Calculated properties

Compound, Symmetry, Theory, Remark, Result
La2O2Te, I4/mmm, HSEsol, -, calculated direct gap Eg^dir 3.02 eV; calculated band gap in the presence of spin-orbit coupling 2.54 eV; theoretical density 6.71 g/cm³; energy above the lowest-energy combination of other phases -220 meV atom⁻¹
LiNbSSe, P63mc, HSE, -, calculated direct gap Eg^dir 1.85 eV; calculated band gap in the presence of spin-orbit coupling 1.05 eV
AgCuMgSeSiTe3, Pc, HSE, -, calculated direct gap Eg^dir 2.07 eV
Bi4CuMg2NiSm2, P3m1, HSE06+D3, 4f levels left out, calculated direct gap Eg^dir 0.23 eV